DFT results

compound & space group & theory & remark & computed fundamental gap including spin–orbit effects [eV] \\
\hline
Pd3Au2Zn intermetallic & Cmmm, #65 & r²SCAN & - & 0.00 \\
Nb3V3Ir2 intermetallic & Pmm2, #25 & r²SCAN & - & 0.00 \\
copper platinum chloride CuPtCl5 & C2/c, #15 & r2SCAN+rVV10 & - & 0.00 \\
Y8AuTe4Se3 & R-3m, #166 & r2SCAN+rVV10 & - & 0.00 \\
Y3AuSn3 & C2/m & r²SCAN & - & 0.00 \\
Re6RhPt intermetallic & P-6m2, #187 & r²SCAN & - & 0.00 \\
scandium iridium silicide Sc2Ir5Si3 & Cmc21, #36 & r²SCAN & - & 0.00 \\
HfCu12 intermetallic & I4/mmm, #139 & r²SCAN & - & 0.00 \\
lanthanum platinum tin silicide La2Pt6SnSi & Pmmn, #59 & r²SCAN & - & 0.00 \\
thallium manganese neptunium selenide Tl2Mn2NpSe4 & C2/m, #12 & r2SCAN+rVV10 & - & 0.00 \\
lanthanum iridium platinum phosphide La2Ir3PtP4 & P-4m2, #115 & r²SCAN & - & 0.00 \\
Zr(IO3)4 & P4/n, #85 & HSE06 & - & 4.73 \\
Y8AsTe4S3 & R-3m, #166 & r2SCAN+rVV10 & - & 0.00 \\
Rh2PtGa3 intermetallic & P-3m1, #164 & r²SCAN & - & 0.00 \\
scandium hafnium niobium nitride Sc2Hf3NbN6 & C2/m, #12 & r²SCAN & - & 0.00 \\
La2RhAuCd4 intermetallic & Amm2, #38 & r²SCAN & - & 0.00 \\
cesium cerium thorium sulfide Cs3Ce2ThS6 & C2/m, #12 & r2SCAN+rVV10 & - & 0.00 \\
Zr3Au4Al2 intermetallic & C2/m, #12 & r²SCAN & - & 0.00 \\
rubidium cerium thorium sulfide Rb2CeThS4 & P2/m, #10 & r2SCAN+rVV10 & - & 0.00 \\
lanthanum palladium platinum phosphide LaPd2PtP & P4/nmm, #129 & HSE06 & - & 0.00 \\
lithium samarium dysprosium telluride Li4Sm3DyTe8 & R-3m, #166 & HSE06 & 4f levels left out & 1.13 \\
gold germanide Au13Ge2 & P-1, #2 & r²SCAN & - & 0.00 \\
SrScPt & P4/nmm & r²SCAN & - & 0.00 \\
barium ytterbium iridium nitride BaYbIr2N2 & P-4m2, #115 & r²SCAN & - & 0.00 \\